formula, space group, functional, net magnetic moment [μB per atom]
rhombohedral MoAlO3, "R-3, #148", r²SCAN+U, 0.0
rhombohedral TiGeBr6, "R3, #146", HSE06+D3, 0.0
tetragonal Ag2RbAs, "P4/nmm, #129", DFT (r2SCAN), 0.0
monoclinic Ni7O8, "P21/m, #11", r²SCAN+U, 0.0
cubic TiLi3NaO4, "P-43m, #215", r²SCANh, 0.0
monoclinic Ru4Cs3P5, "C2/m, #12", r²SCAN+rVV10, 0.0
orthorhombic Ag2GeS3, "Cmc21, #36", hybrid DFT (HSE06), 0.0
tetragonal TiRb2I2Br4, "I4/mmm, #139", r²SCAN+rVV10, 0.0
FeAsO4, Pmn21, r²SCAN+U, 0.0
monoclinic Co2Cs5O7, "P21/c, #14", r²SCAN+U, 0.0
cubic CoK2Cl6, "Fm-3m, #225", DFT (PBE), 0.1
tetragonal CdPbCs2Te4, "I-42m, #121", r²SCAN+rVV10, 0.0